monoclinic BiAuO2 (P21/m); HSE; calculated direct gap Eg^dir 2.45 eV
rhombohedral BaAl2Sb2O7 (R32); HSE; calculated direct gap Eg^dir 4.73 eV; calculated band gap with SOC 4.38 eV
ZrTi2O6 (Pbcn); HSE; calculated direct gap Eg^dir 4.87 eV
orthorhombic perovskite CaTiO3; r²SCANh; calculated direct gap Eg^dir 3.68 eV; crystal density 4.08 g/cm3; energy above the convex hull of competing phases -33 meV per atom; vs measured: smallest direct gap 3.5 eV (orthorhombic perovskite, Gamma-Gamma, approximate), density 4 g/cm³ (perovskite, specific gravity)
cubic Ba2SrSeO6 (Fm-3m); HSE; calculated direct gap Eg^dir 4.57 eV; calculated band gap with SOC 4.57 eV
rhombohedral AlGeSe3 (R-3); HSE; calculated direct gap Eg^dir 2.57 eV
monoclinic Cu2ZnSiSeS3 (Cm); HSE; calculated direct gap Eg^dir 2.27 eV; calculated band gap with SOC 2.27 eV
InI2Br (P1); HSE; calculated direct gap Eg^dir 2.74 eV; calculated band gap with SOC 2.29 eV